{"compound": "InAl2N3(110) surface", "space_group": "No. 36", "method": "r²SCAN+rVV10", "surface energy σ [J m-2]": 2.26}
{"compound": "InGaTe2", "space_group": "P63mc", "method": "r2SCAN", "ΔEf [eV per atom]": -0.44}
{"compound": "Y2HgO4", "space_group": "No. 12", "method": "HSE06", "average volume per atom [Å³ per atom]": 14.8}
{"compound": "Sr8Fe3N8", "space_group": "C2/m", "system": "neutral N vacancy", "method": "r2SCAN", "ΔM_tot per vacancy [μB]": 1}
{"compound": "CsPd2In9", "space_group": "No. 191", "method": "r²SCAN+rVV10", "bulk modulus K [GPa]": 50}
{"compound": "ScGaO3", "space_group": "No. 12", "method": "r2SCAN", "magnetization M [μB/atom]": 0.00}
{"compound": "ZnInPTe", "space_group": "No. 160", "method": "r²SCAN+rVV10", "magnetization M [μB/atom]": 0.00}
{"compound": "YPdAg(011) surface", "space_group": "No. 63", "method": "r2SCAN", "electron work function [eV]": 3.51}
{"compound": "Zr2Ni3Al5", "space_group": "Cmc21", "method": "r2SCAN", "bulk modulus K [GPa]": 137}
{"compound": "Ba2NF", "space_group": "R-3m", "method": "r2SCAN", "ion-clamped dielectric constant (r²SCAN)": 4.88}
{"compound": "Ti6ON2", "space_group": "P42/mnm", "system": "(112) surface", "method": "r²SCAN+rVV10", "surface energy σ [J m-2]": 2.73}
{"compound": "Sr3LaV3O10", "space_group": "No. 123", "method": "r2SCAN", "calculated electronic band gap [eV]": 0.00}
{"compound": "Au(SO2)(AsF6)", "space_group": "No. 14", "method": "HSE06", "calculated smallest valence-to-conduction band separation at the same k-point [eV]": 2.84}
{"compound": "LiNbO3-type zinc tin trioxide(0001) surface", "method": "r²SCAN+rVV10", "remark": "may be polar", "surface energy σ [J m-2]": 1.81}
{"compound": "Sc2Se2S", "space_group": "C2/m", "method": "DD-RSH-CAM with spin-orbit coupling", "calculated electronic band gap [eV]": 1.69}
{"compound": "Ru15CuB24", "space_group": "No. 156", "method": "r2SCAN", "ΔEf [eV per atom]": -0.29}
{"compound": "CuHg2Te3(100) surface", "space_group": "No. 44", "method": "r2SCAN", "surface energy σ [J m-2]": 0.26}
{"compound": "Hg3BeTe4", "space_group": "P-43m", "system": "interstitial O", "method": "r²SCAN+rVV10", "binding energy for single-O insertion [eV]": 1.65, "ΔV_rel(O_i) [Å³]": 9.8, "O-induced change in net cell magnetic moment (one atom added) [μB]": 0.00}
{"compound": "La4Pd8Pt12Si12H", "space_group": "No. 6", "system": "NSP calculation", "method": "r2SCAN", "ΔEf [eV per atom]": -0.89}
{"compound": "Ti5Sb3(0001) surface", "space_group": "No. 193", "method": "r2SCAN", "electron work function [eV]": 3.32}
{"compound": "Ti4GeN2(130) surface", "space_group": "No. 63", "method": "the study of adsorption in HSE06+D4 (starting from r²SCAN's structures)", "Cl adsorption energy (HSE06+D4) [eV]": -2.94}
{"compound": "AgHg2AlS4", "space_group": "No. 121", "system": "Na on the Hg site", "method": "r²SCAN, against HSE06's band edges", "donor ionisation energy (EC − ED) [eV]": 1.40, "depth of the deepest CTL from the closest band edge [eV]": 0.17, "EA − EV of the dopant [eV]": 0.17}
{"compound": "ilmenite-type MgGeO3", "space_group": "R-3", "system": "neutral O vacancy", "method": "HSE06", "ΔM_tot per vacancy [μB]": 0.00}
{"compound": "In4SnSe8", "space_group": "R3m", "method": "r²SCAN+rVV10", "density [g/cm3]": 5.75, "energy above the convex hull of competing phases [meV/atom]": 12, "cohesive energy per atom [eV per atom]": 3.35}
{"compound": "Y16TiMo15O48", "space_group": "P-1", "method": "r²SCAN+U", "shear modulus [GPa]": 71, "modulus of elasticity [GPa]": 188}
{"compound": "In12V3ReO28", "space_group": "No. 44", "method": "r2SCAN", "ΔEf [eV per atom]": -1.95}
{"compound": "ordered CuGa0.5Al0.5Se2", "space_group": "No. 82", "system": "neutral Se vacancy", "method": "r2SCAN", "ΔM_tot per vacancy [μB]": 0.00}
{"compound": "Ba2CaSb2", "space_group": "No. 14", "method": "r²SCAN+rVV10", "average volume per atom [Å³ per atom]": 41.3}
{"compound": "NiPt4(100) surface", "space_group": "No. 87", "method": "r2SCAN", "electron work function [eV]": 5.17}
{"compound": "Bi2ZnO4", "space_group": "No. 12", "method": "r²SCAN+rVV10", "magnetization M [μB/atom]": 0.00}
{"compound": "ordered Cd0.75Zn0.25Se", "space_group": "No. 215", "method": "r2SCAN", "bulk modulus K [GPa]": 55}
{"compound": "ordered Mg2.5Zn0.5N2", "space_group": "No. 59", "method": "HSE06", "magnetization M [μB/atom]": 0.00}